compound & system & functional & remark & net growth per cycle (GPC) of Si at 300 °C [atoms/nm²] & net growth per cycle (GPC) of Ti at 300 °C [atoms/nm²] & net growth per cycle (GPC) of Si at 400 °C [atoms/nm²] & net growth per cycle (GPC) of Ti at 400 °C [atoms/nm²] \\
\hline
thermal ALD of TiSi2 on Si-terminated C54-TiSi2(111) from Ti(CH3)2Cp2, then SiHCl3, then H2 & doses: 10 Pa for 2 s then 100 Pa for 10 s then 100 Pa for 10 s, with 5 s purges & a mean-field microkinetic model on rev-vdW-DF2 (worse than guessing on published processes) & this model missed its lab check; the model has no sink for the precursor's carbon, so any that stays limits growth; saturation is unsure, as dense layers rebuild the surface; etching, with solid C favoured; that may be false, as this functional puts deposition too far uphill; the amount may depend on the film's assumed reach & -10 & -5.0 & -10 & -5.0 \\